Calculated properties

With r²SCAN, we obtain for a film with its surfaces parallel to the (100) planes of CoPt2Ni4 (~8 Å thick, indexed on the ordered crystal's axes, outermost Pt replaced by Pd) a calculated electronic band gap of 0.0 eV.